With r2SCAN+rVV10, we obtain for an unsupported (-111) nanosheet comprising 6 cationic layers of m-ZrO2 (P21/c) (with 2 H2O taken up on each face, doped with 1 La for Zr and 1 interstitial H per 44 Å² cell, dopants in the middle layers) (remark: not checked against measurements) a solution energy (taking up hexagonal La2O3 and H2O and giving off monoclinic ZrO2) of 0.723 eV per La.
With one-shot HSE06 on r2SCAN+rVV10 orbitals and geometries, we obtain for an isolated slab with 6 metal-atom layers built from bulk ferroelectric Pca21 Hf0.5Zr0.5O2 in the (111) orientation (polar axis c, Hf and Zr in alternate planes, with 1 × (OH⁻ added on the positive face and H⁺ added on the negative face), doped with 1 La for Hf and 1 interstitial H per 45 Å² cell, dopants in the outermost cation layer at the polarization's positive face) (remark: not checked against measurements) a solution energy (taking up hexagonal La2O3 and H2O and giving off monoclinic HfO2) of -2.179 eV per La.
Calculations on a free-standing (101) slab of tetragonal (P42/nmc) HfO2 with 6 cation layers (indexed on a 3.6 × 3.6 × 5.2 Å cell, with 2 H2O taken up on each face, doped with 2 La for Hf and 1 O vacancy per 45 Å² cell, dopants in the second cation layer at the face with the lower vacuum level before doping) with LDA on r2SCAN+rVV10 geometries (remark: not checked against measurements) yield a solution energy (taking up hexagonal La2O3 and giving off monoclinic HfO2) of -0.008 eV per La.
With r2SCAN on r2SCAN+rVV10 geometries, we obtain for an unsupported (111) thin film of fluorite-structured CeO2 (Fm-3m) with 6 cation layers (1×2 cell, bare, doped with 2 La for Ce and 1 O vacancy per 102 Å² cell, dopants in the middle layers) (remark: not checked against measurements) a solution energy (taking up hexagonal La2O3 and giving off fluorite CeO2) of 0.209 eV per La and a magnitude of the change on doping in the vacuum-level step of 0.12 eV.
With r2SCAN on r2SCAN+rVV10 geometries, we obtain for a free-standing (110) film of 6 cation layers cut from rutile (P42/mnm) TiO2 (2×1 cell, bare, doped with 1 La for Ti and 1 F for O per 38 Å² cell, dopants in the middle layers) (remark: not checked against measurements) a solution energy (taking up hexagonal La2O3 and HF and giving off rutile TiO2 and H2O) of 1.126 eV per La and a magnitude of the change on doping in the vacuum-level step of 1.57 eV.